Calculated properties

HSE06+D3 gives AsS6Sb3 (Pmc21, no. 26) a calculated bandgap of 1.4 eV.
r2SCAN predicts that the (100) InS3Sc surface (Fddd, no. 70) has a VBM depth below vacuum of 6.1 eV.
r2SCAN's bands fitted to HSE06's (with spin-orbit coupling) gives Ag2GeMgTe4 (I-4, no. 82) an E_g of the adopted band structure in HSE06 with spin-orbit interaction of 0.93 eV.
vdW-DF-cx predicts that SSi (Pnma, no. 62) has an average volume per atom of 18 A^3/atom.
Boltzmann equation in the hybrid HSE06 gives K2ZrV2O8 (P-3) a mean fractional phonon linewidth ⟨Γ/ω⟩ at T = 300 K from HSE06 of 21.7 %.
r2SCAN+rVV10 predicts that CuPS (Pnma, no. 62) has an enthalpy of formation of -0.3 eV atom⁻¹.
r2SCAN+rVV10 gives the (310) surface of Hg3CdTe4 (P-43m) a surface energy per unit area of 0.3 J m⁻².
HSE06 predicts that MoN2Pr (Pnma, no. 62) (remark: 4f levels left out) has a calculated bandgap of 0.0 eV.
r2SCANh gives langasite-type Al3O14Si2Sr3Ta a high-frequency dielectric constant of 2.96, a wavenumber of the lowest optical phonon at the Γ point of 75 1/cm and a highest Γ-point phonon frequency including LO–TO splitting of 1063 1/cm.
r2SCAN predicts that BGe2V5 (I4/mcm, no. 140) has a spectral bandwidth of optical hyperbolicity of 0.00 eV, a metric chroma (C*) of 5, a L* colour parameter of 78, a CIELAB a* of 1, a CIELAB yellow-blue coordinate b* of 4 and a minimum plasma energy over polarizations of 2.60 eV.
Boltzmann equation in the hybrid HSE06 gives chalcopyrite As2BeSi a wave-like tunneling fraction of κ_L at 300 K from the Boltzmann transport equation with HSE06 of 0.00 %, a ratio of largest to smallest principal lattice thermal conductivity at 300 K from the phonon Boltzmann equation at the HSE06 level of 1.03, a smallest eigenvalue of κ_lat (HSE06, phonon BTE, T = 300 K) of 137.84 W m-1 K-1, an average phonon linewidth-to-frequency ratio at 300 K from the Boltzmann transport equation with HSE06 of 0.20 % and an orientation-averaged phonon thermal conductivity at 300 K calculated with the HSE06 hybrid functional of 139.1 W m-1 K-1.
r2SCAN+U gives BCrF5 (C2/c, no. 15) an average volume per atom of 14 A^3/atom.
isotropic Eliashberg theory in r2SCAN predicts that InSnTe2 (R-3m, no. 166) has a r2SCAN superconducting transition temperature from isotropic Eliashberg theory of 5.0 K.
r2SCAN+rVV10 gives C4KLaN8Si (P21212, no. 18) a G of 19 GPa and a Young's modulus of 50 GPa.
the Boltzmann equation for a metal (on r2SCAN's electron-phonon coupling, with PBEsol's spin-orbit correction) predicts that CRe2 (P63/mmc, no. 194) has an electron MFP at 300 K (r²SCAN, incl. SOC correction if any) of 14.7 nm, a phonon-limited electrical resistivity at 300 K (r2SCAN, including any spin-orbit correction) of 7.73 μΩ cm, a r2SCAN resistivity of a square wire of width 8 nm at 300 K, including any spin-orbit correction of 8.5 μΩ cm, a Drude relaxation time at 300 K (r2SCAN, with any spin-orbit correction) of 17.4 fs, a maximum-to-minimum directional resistivity ratio from r2SCAN with any spin-orbit coupling correction of 2.46 and a r2SCAN electron-phonon resistivity at 300 K in the lowest-resistivity direction, including any SOC correction of 4.67 μΩ cm.
HSE06 gives ordered LiSn0.5Ge0.5S2 (I-42m, no. 121) a calculated bandgap of 2.4 eV.